Calculated properties

Pd2AuCu (space group P4/mmm) by DFT (r2SCAN) → crystallographic density D_x 13.28 g cm⁻³, ⟨d_NN⟩ 2.738 Å, a-axis length 3.872 Å, unit-cell parameter c 3.949 Å, average distance from the Pd site to its 12 nearest neighbors 2.756 Å
HfSi (space group Cmcm, No. 63) by DFT (r2SCAN) → crystallographic density D_x 10.19 g cm⁻³, ⟨d_NN⟩ 2.555 Å, a-axis length 3.695 Å, b 9.789 Å, unit-cell parameter c 3.722 Å, average distance from the Hf site to its 7 nearest neighbors 2.751 Å [observed: HfSi (Pnma): density 10.28 g/cm³ (X-ray)]
AuCu (space group P2_13, No. 198) by DFT (r2SCAN) → crystallographic density D_x 14.49 g cm⁻³, ⟨d_NN⟩ 2.632 Å, a-axis length 4.924 Å, average distance from the Cu site to its 7 nearest neighbors 2.636 Å [observed: AuCu (tetra-auricupride, P4/mmm): density 15.03 g/cm³]
SrRuZn (space group P-6m2) by DFT (r2SCAN) → crystallographic density D_x 6.156 g cm⁻³, ⟨d_NN⟩ 2.737 Å, a-axis length 4.266 Å, unit-cell parameter c 4.348 Å, average distance from the Ru site to its 3 nearest neighbors 2.463 Å
VTaP2 (space group Pmc2_1, No. 26) by DFT (r2SCAN) → crystallographic density D_x 8.223 g cm⁻³, ⟨d_NN⟩ 2.405 Å, a-axis length 3.288 Å, b 6.225 Å, unit-cell parameter c 5.798 Å, average distance from the Ta site to its 10 nearest neighbors 2.711 Å
zinc-blende SnC (space group F-43m, No. 216) by DFT (r2SCAN) → crystallographic density D_x 6.736 g cm⁻³, ⟨d_NN⟩ 2.187 Å, average distance between C and its 4 nearest neighbours 2.187 Å, average distance between Sn and its 4 nearest neighbours 2.187 Å
Na2HgSiS4 (space group I-42m, No. 121) by DFT (r2SCAN) → crystallographic density D_x 3.435 g cm⁻³, ⟨d_NN⟩ 2.336 Å, a-axis length 5.537 Å, unit-cell parameter c 12.71 Å, average distance from the Na site to its 4 nearest neighbors 2.713 Å
Y2PtAu (space group Amm2, No. 38) by DFT (r2SCAN) → crystallographic density D_x 10.32 g cm⁻³, ⟨d_NN⟩ 2.929 Å, a-axis length 4.563 Å, b 3.772 Å, unit-cell parameter c 10.66 Å, average distance from the Au site to its 9 nearest neighbors 2.995 Å
Ga2SeS2 (space group Cm) by hybrid DFT (HSE06) → crystallographic density D_x 3.650 g cm⁻³, ⟨d_NN⟩ 2.280 Å, a-axis length 16.70 Å, b 3.740 Å, unit-cell parameter c 9.012 Å, conventional-cell β 114.0 °
HgCd3STe3 (space group P3m1) by DFT (r2SCAN) → crystallographic density D_x 6.043 g cm⁻³, ⟨d_NN⟩ 2.728 Å, a-axis length 4.523 Å, unit-cell parameter c 14.78 Å, average distance from the Cd site to its 4 nearest neighbors 2.760 Å
K2TlAsF6 (space group R3, No. 146) by DFT (r2SCAN) → crystallographic density D_x 4.203 g cm⁻³, ⟨d_NN⟩ 2.216 Å, a-axis length 6.635 Å, mean radius of the first coordination shell around the fluorine site 2.095 Å
TaNbCuNi (space group P4mm, No. 99) by DFT (r2SCAN) → crystallographic density D_x 11.22 g cm⁻³, ⟨d_NN⟩ 2.597 Å, a-axis length 3.152 Å, unit-cell parameter c 5.901 Å, average distance from the Cu site to its 9 nearest neighbors 2.612 Å